According to r²SCAN+rVV10, Cu(001) on a KBr(110) substrate (remark: this method failed a lab check: a work of adhesion's change between two substrates) has a W$_{sep}$ of 0.50 J/m², a W$_{ad}$ (capped at 2γ_metal) of 0.50 J/m² and a Young contact angle θ$_{Y}$ of 139 deg.
At the r²SCAN+rVV10 level, ScS(100) deposited on TlCl(100) (remark: this method failed a lab check: work of separation) shows a W$_{sep}$ of 0.36 J/m².
According to r²SCAN+rVV10, cubic GaN(110) deposited on HfSiO$_{4}$(101) has a W$_{sep}$ of 1.64 J/m², a shortest interatomic distance across the interface of 2.19 Å and an interface dipole potential of 1.56 eV.
According to r²SCAN+rVV10, MgF$_{2}$(100) deposited on La$_{3}$TaO$_{7}$(001) has a W$_{sep}$ of 0.80 J/m², a shortest interatomic distance across the interface of 2.01 Å and an interface dipole potential of 2.09 eV.
According to r²SCAN+rVV10, Ru(0001) on a Sb$_{2}$O$_{3}$(100) substrate (remark: this method failed a lab check: a work of adhesion's change between two substrates) has a W$_{sep}$ of 0.97 J/m², a W$_{ad}$ (capped at 2γ_metal) of 0.97 J/m² and a Young contact angle θ$_{Y}$ of 134 deg.
At the r²SCAN+rVV10 level, hexagonal CuAlO$_{2}$(10$\bar{1}$0) deposited on BaO(100) shows a W$_{sep}$ of 0.49 J/m², a shortest interatomic distance across the interface of 1.96 Å and an interface dipole potential of 1.03 eV.
At the r²SCAN+rVV10 level, Na(110) on Ta2C(01−12) (anti-CdI2 structure) shows a W$_{sep}$ of 1.21 J/m², a W$_{ad}$ (capped at 2γ_metal) of 0.53 J/m², a Young contact angle θ$_{Y}$ of 0 deg and an interface spacing of 2.24 Å.
According to r²SCAN+rVV10, Ti$_{8}$C$_{5}$(01$\bar{1}$2) deposited on FePt(001) has a W$_{sep}$ of 3.83 J/m², a shortest interatomic distance across the interface of 2.18 Å and a work function difference (Ti$_{8}$C$_{5}$ minus FePt) of -1.52 eV.
According to r²SCAN+rVV10, tetragonal GeO$_{2}$(110) deposited on InAs(110) has a W$_{sep}$ of 1.11 J/m², a shortest interatomic distance across the interface of 2.16 Å and an interface dipole potential of 1.48 eV.
According to r²SCAN+rVV10, Sb(0001) on a Ti-ended Ti$_{2}$SC(0001) substrate has a W$_{sep}$ of 2.08 J/m², a Young contact angle θ$_{Y}$ of 0 deg and an interface spacing of 2.34 Å.
At the r²SCAN+rVV10 level, Tl(0001) on HfO2(100) (polar orthorhombic hafnia structure) (remark: this method failed a lab check: a work of adhesion's change between two substrates) shows a W$_{sep}$ of 0.46 J/m², a W$_{ad}$ (capped at 2γ_metal) of 0.46 J/m² and a Young contact angle θ$_{Y}$ of 91 deg.
According to r²SCAN+rVV10, Nb$_{3}$Pt(110) deposited on cubic CdSe(110) (remark: this method failed a lab check: work of separation) has a W$_{sep}$ of 2.38 J/m².